{"formula": "the reaction AlH(CH3)2Cl* → AlH(CH3)Cl* + CH3* on Al/Ru-terminated RuAl(110)", "xc": "rev-vdW-DF2", "remark": "this method puts whole depositions too far uphill", "reaction energy (each species adsorbed separately) [eV]": -0.77}
{"formula": "substrate-free SnO2 film (tetragonal rutile, P42/mnm) with (110) orientation and 4 layers of cations", "case": "2×1 slab, both faces treated alike, 1 × (2 N substituting 3 O) per face, per 43 Å² cell", "xc": "r2SCAN+rVV10", "remark": "not checked against measurements", "mean bond length in cation layer 1 (counted from the surface, mean of both faces) [Å]": 2.062, "mean bond length in cation layer 2 (counted from the surface, mean of both faces) [Å]": 2.062}
{"formula": "OH-terminated α-cristobalite SiO2(101) with 4.9 OH nm⁻² as single silanols", "case": "reaction O-AlMeCl* + H → O-AlMe* + HCl (ligand's removal by a hydrogen atom; following O-H* + AlMe2Cl → O-AlMeCl* + CH4; the grafted Al is bonded to one O and one OH of the surface), 1.63 nm² supercell", "xc": "r2SCAN+rVV10", "remark": "not checked against measurements", "activation barrier (from the adsorbed state) [eV]": 1.07, "transition-state energy (relative to the separated reactants) [eV]": 0.98, "reverse barrier (from the adsorbed products) [eV]": 0.26, "overall barrier (largest rise from any state to a later one, desorption included) [eV]": 1.12}
{"formula": "reaction Al(Me-amd)(C2H5)* → Al(C2H5)* + Me-amd* on Al/Cu-terminated η2-CuAl(001) (axes b < c < a)", "case": "Me-amd: N,N'-dimethylacetamidinate", "xc": "rev-vdW-DF2", "remark": "this method puts whole depositions too far uphill", "reaction energy (each species adsorbed separately) [eV]": 0.48}
{"formula": "V2AlC (vanadium aluminum carbide)", "sg": "P6_3/mmc", "case": "W diffusion by exchange with a vacancy, substituting for Al, as a complex with a vacant Al site", "xc": "optB86b-vdW on r2SCAN geometries", "remark": "the same calculation in r2SCAN missed its lab check; diffusion in real samples may be far faster", "activation energy of diffusion with equilibrium vacancies (against bulk Al) [eV]": 4.22}
{"formula": "α-alumina", "sg": "R-3c", "case": "W interstitial (W_i), charge +2, spin 1, about S6 symmetry, nucleus: W with 6 O at 2.08 Å and 2 Al at 2.31 Å, part of the defect and with the most spin", "xc": "PBEsol on HSE06 geometries", "remark": "transition-metal guests' couplings missed their lab check; the orbital term is left out, and may be large; the isotropic part lacks core polarization", "axial ¹⁸³W hyperfine coupling b (A∥ = a + 2b) [MHz]": -10.9}
{"formula": "gas-phase ligand exchange between SiH(CH3)3 and SiCl(CH3)3 to form SiHCl(CH3)2 and Si(CH3)4", "xc": "ωB97X-D3(BJ)", "transition-state entropy at 298 K and 1 bar (relative to the separated reactants, singlet path, step 2 of 2) [J/(mol K)]": -168.1, "zero-point contribution to the transition-state enthalpy (relative to the separated reactants, singlet path, step 2 of 2) [kJ/mol]": 2.3}
{"formula": "amorphous oxide of In and Zn in the atomic ratio 2:1", "case": "In atom (bonded to 5 O; 2.97 Å from the defect) at interstitial H (charge -1; as a hydroxyl; nearest metals Zn at 2.4 Å, Zn at 2.7 Å, Zn at 2.7 Å, In at 2.8 Å and In at 2.9 Å)", "xc": "r2SCAN", "remark": "not checked against measurements; a learned potential made the glass; it may ionize in a larger cell; metals trap two of the electrons, and in HSE06 such forms are almost never as stable as charge +1; includes a lasting rearrangement of the glass; without the cell's charged background, about 0.2 eV higher per unit of positive charge; with the core hole its sign may differ", "initial-state In 1s binding-energy shift (relative to its element's mean in the defect-free film) [eV]": 0.29, "initial-state In 1s binding-energy shift (relative to the same atom without the defect) [eV]": 0.01}